DFT results

Calculations on a neutral Sc vacancy (site 2 of 2) in YSc4InN6 (P-3m1) (36-atom cell) with DFT-r2SCAN (remark: doubtful: the moment doesn't fit the electron count, so bands are partly filled on this k-mesh) yield a total spin magnetic moment of the cell of 2.043 Bohr magnetons and a maximum atom-resolved spin moment of 0.348 Bohr magnetons.
With DFT (LDA), we obtain for FeCoSi (Pnma) a calculated bandgap of 0.00 eV.
Calculations on a neutral antimony-on-tin antisite defect in tetragonal SnMg4Sb (P4/mmm) (48-atom simulation cell) with DFT-PBEsol (remark: doubtful) yield an electronic density of states near the Fermi level (within about 0.4 eV) of 0.404 states/eV per atom.
Calculations on Bi substituting for Te (next to 1 As and 2 Sb) in SbAsTe3 (Pnma) (1 in 24) with PBEsol+D3(BJ) yield a calculated energy gap between occupied and unoccupied states of 0.000 eV.
With DFT-PBEsol, we obtain for rhombohedral Co3Fe2 (R-3m) a net magnetic moment μ of 2.06 μ_B/atom.
With PET-MAD-S 1.6 (machine-learned potential), we obtain for CaMg4Au2 (P42/mnm) (remark: without LO-TO splitting) a maximum zone-center phonon frequency (no LO-TO splitting) of 314 1/cm.
Calculations on Zn4STeSe2 (Pm) with DFT-r2SCAN yield a median optical transition energy E_med of 5.802 eV.
With MACE-MPA-0 (machine-learned potential), we obtain for rhombohedral ZnCuBa2 (R3m) (remark: without LO-TO splitting) a maximum zone-center phonon frequency (no LO-TO splitting) of 121 1/cm.
With DFT (LDA), we obtain for hexagonal SnWS2Se2 (P-6m2) an electronic density of states near the Fermi level (within about 0.4 eV) of 0.332 states/eV per atom.
With DFT-HSE06, we obtain for F substituting for O (next to 2 Bi and 1 In) in InBiO4 (P2/c) (1 in 16) (remark: doubtful: it includes the strain energy of another functional's geometry) a substitution energy E_sub of -1.52 eV.
Calculations on the monoclinic ordered Hg0.75Zn0.25S(0 1 0) surface (Cm) (6.1 Å thick film) with DFT-r2SCAN yield a CBM depth below vacuum of 4.44 eV.
Calculations on Sn2GeTe2Se2 (C2/m) with DFT-PBEsol yield a volume per atom of 27.3 Å^3/atom.